C2/m Ga$_{2}$O$_{3}$(100)/P4$_{2}$/mnm MgF$_{2}$(100) by r²SCAN+rVV10 → work of separation 0.91 J/m², shortest distance across 1.93 Å, interface dipole -1.15 eV
P-4m2 Si$_{3}$Ge(210) [diamond structure (310)]/I4/mcm Ba$_{3}$TiS$_{5}$(001) by r²SCAN+rVV10 → work of separation 0.96 J/m², shortest distance across 2.06 Å, interface dipole 1.31 eV
P6$_{3}$/mmc Ti$_{2}$AlN(0001)/Fd-3m NdPt$_{2}$(110) by r²SCAN+rVV10 → work of separation 4.20 J/m², shortest distance across 2.39 Å, contact potential 1.24 eV
Im-3m W(110)/Fm-3m HgF$_{2}$(110) by r²SCAN+rVV10 (remark: this method failed a lab check: work of separation) → work of separation 3.59 J/m²
Sb(0001)–BaSO$_{4}$(001) (baryte type) interface by r²SCAN+rVV10 (remark: this method failed a lab check: a work of adhesion's change between two substrates) → work of separation 0.23 J/m², work of adhesion (at most twice the metal's surface energy) 0.23 J/m², contact angle 104 degrees
Ca(111)–Y-terminated YB$_{2}$(0001) (aluminium diboride type) interface by r²SCAN+rVV10 → work of separation 1.51 J/m², contact angle 0 degrees
C2/m CuAl(001)/R-3m LaCuO$_{2}$(01-12) by r²SCAN+rVV10 (remark: this method failed a lab check: work of separation) → work of separation 1.37 J/m²
Pm-3m ScAl$_{3}$(110)/I4/mcm Cr$_{5}$B$_{3}$(101) by r²SCAN+rVV10 → work of separation 3.56 J/m², shortest distance across 2.08 Å, contact potential -0.82 eV